DFT results

ScHfPt6 in R-3m, ion: Pt, by: vacancy, directions: 1 / r²SCAN (on a learned potential's structures, which DFT didn't relax again where its forces were small, with any size correction from that potential's own relaxations) / migration energy for vacancy-mediated Pt diffusion along the most favorable pathway: 2.07 eV